First-principles data

Crystal & Space group & System & Functional & Remark & Result \\
\hline
Sr$_2$Rh$_4$ZnGa$_3$ & C222, No. 21 & Sn replacing Ga (4-fold site), 1 out of 9 & r2SCAN meta-GGA & - & substitution energy E$_{sub}$ 0.13 eV \\
PbCd3S3Se & Cm & neutral Se vacancy (site 2 of 2), 32-atom cell, from the pure elements & DFT-LDA & doubtful: it includes the strain energy of another functional's geometry & E$_{form}$ 2.13 eV \\
MgMo4Ir5 & P4/mmm & neutral Ir vacancy (site 3 of 3), 40-atom cell & r2SCAN+SOC & - & density of electronic states g(E) within roughly 0.4 eV on either side of the Fermi level 0.647 states/eV per atom \\
monoclinic IrRuRh3Pt2 & #8 & - & HSE12s & - & density of electronic states g(E) within roughly 0.4 eV on either side of the Fermi level 0.858 states/eV per atom; energy relative to the composition-weighted average of Ru$_2$Rh$_3$Pt$_2$ and Ir$_2$Rh$_3$Pt$_2$ in their C2/m forms -6.595 meV atom⁻¹ \\
MgCO3 & P321 & neutral O vacancy (site 2 of 2), 45-atom cell & r2SCAN meta-GGA & - & average outward displacement of the defect's nearest neighbors -0.195 angstrom; maximum atomic displacement in the host lattice 0.231 angstrom \\
BN & F$\bar{4}$3m, No. 216 & Fe replacing B, 1 out of 27 & DFT (PBEsol) & doubtful & substitution energy E$_{sub}$ 7.12 eV \\
Ga$_2$AlN$_2$As & Imm2, No. 44 & (100) face, film thickness 3.4 Å & r2SCAN meta-GGA & - & γ$_{surf}$ 0.70 J m⁻² \\
LaIrGe2 & Cmcm & - & HSE06 hybrid DFT & - & density of electronic states g(E) within roughly 0.2 eV on either side of the Fermi level 0.410 states/eV per atom \\